Calculated properties

vdW-DF-cx gives WMn (space group Cmmm) a net magnetization of 0.61 μB/atom. LDA predicts that MgHgZn3S5 (space group R3m) has a conduction-band effective mass of 0.15 m0. PBE gives MnFeCo2Ni4 (space group Pmm2, No. 25) a mean density of states in a window of roughly ±0.2 eV centred on E_F of 1.035 states/eV per atom, a degree of spin polarisation around E_F of -1.65 % and a max. atomic spin moment m_s of 2.728 μB. PBE predicts that In5AlN4P2 (space group Cm, No. 8) has a formation enthalpy of -0.06 eV per atom.